r2SCAN+U+rVV10 gives MnHg2RbBr8 (No. 2) a Mn-site μ_spin magnitude (incl. SOC) of 3.96 μB and a total spin moment M_spin with spin–orbit coupling (SOC) of 4.01 μB per formula unit.
r2SCAN+rVV10 predicts that KZnPuTe3 (Cmcm) has a Pu-site μ_spin magnitude (incl. SOC) of 4.80 μB and a total spin moment M_spin with spin–orbit coupling (SOC) of 4.87 μB per formula unit.
r2SCAN+U gives PtFeLiO4 (No. 74) a Fe-site μ_spin magnitude (incl. SOC) of 4.01 μB.
r2SCAN meta-GGA gives U2O2Te (I4/mmm) a U-site μ_spin magnitude (incl. SOC) of 2.13 μB and a total spin moment M_spin with spin–orbit coupling (SOC) of 5.76 μB per formula unit.
r2SCAN meta-GGA predicts that CoHfSi (No. 62) has a Co-site μ_spin magnitude (incl. SOC) of 0.80 μB and a total spin moment M_spin with spin–orbit coupling (SOC) of 0.82 μB per formula unit.
r2SCAN meta-GGA gives PaMn2Tl3S6 (No. 12) a Mn-site μ_spin magnitude (incl. SOC) of 4.34 μB.
r2SCAN meta-GGA predicts that Pd5Pt (C2/m) has a Pd-site μ_spin magnitude (incl. SOC) of 0.29 μB, a Pt-site μ_spin magnitude (incl. SOC) of 0.35 μB and a total spin moment M_spin with spin–orbit coupling (SOC) of 1.69 μB per formula unit.
r2SCAN+rVV10 gives BiBa4Te3 (No. 221) a Bi-site μ_spin magnitude (incl. SOC) of 0.16 μB and a total spin moment M_spin with spin–orbit coupling (SOC) of 0.37 μB per formula unit.
r2SCAN meta-GGA gives NpCuPb2O6 (No. 12) a Cu-site μ_spin magnitude (incl. SOC) of 0.63 μB and a Np-site μ_spin magnitude (incl. SOC) of 0.94 μB.
r2SCAN+rVV10 predicts that IrAgCl6 (No. 5) has an Ag-site μ_spin magnitude (incl. SOC) of 0.33 μB and an Ir-site μ_spin magnitude (incl. SOC) of 0.40 μB.
r2SCAN+rVV10 predicts that SnAg2NaF8 (No. 10) has an Ag-site μ_spin magnitude (incl. SOC) of 0.29 μB.
r2SCAN meta-GGA predicts that Mn2TiHf (No. 123) has a Hf-site μ_spin magnitude (incl. SOC) of 0.43 μB, a Ti-site μ_spin magnitude (incl. SOC) of 1.19 μB, a Mn-site μ_spin magnitude (incl. SOC) of 3.04 μB and a total spin moment M_spin with spin–orbit coupling (SOC) of 3.58 μB per formula unit.
r2SCAN+U gives FrZnNiF6 (Imma) a Ni-site μ_spin magnitude (incl. SOC) of 0.96 μB.
r2SCAN meta-GGA gives W2Cr3Fe (R-3m) a Cr-site μ_spin magnitude (incl. SOC) of 0.24 μB, a Fe-site μ_spin magnitude (incl. SOC) of 2.38 μB and a total spin moment M_spin with spin–orbit coupling (SOC) of 3.26 μB per formula unit.
r2SCAN+U predicts that NpRb5F9 (No. 36) has a Np-site μ_spin magnitude (incl. SOC) of 2.49 μB and a total spin moment M_spin with spin–orbit coupling (SOC) of 2.87 μB per formula unit.
r2SCAN+rVV10 gives V2NbTe6 (No. 12) a V-site μ_spin magnitude (incl. SOC) of 1.67 μB.